Crystal	Symmetry	Functional	C$_{abs}$/V of a small sphere in water (400–700 nm) [μm²/μm³]	C$_{abs}$/V of a small sphere in water (700–1350 nm) [μm²/μm³]
ZrHfGe	P$\bar{6}$2m, #189	r²SCAN	16	3.8
W$_2$Y$_2$Si$_2$C	C2/m, #12	r²SCAN	14	5.4
Ga$_2$Cu$_4$Sr	I4/mcm, #140	r²SCAN	25	4.6
MgRu2Al3	P4/mmm	r²SCAN	12	6.3